DyLuIr6B4 in P6/mmm, 1 + 1 superlattice by PET-OMat-S (machine-learned potential) => B0 251 GPa
tetragonal C1 N1 Nb1 Zr1 in P4/mmm, 1 + 1 superlattice by PBE => ΔHf -1.0 eV atom⁻¹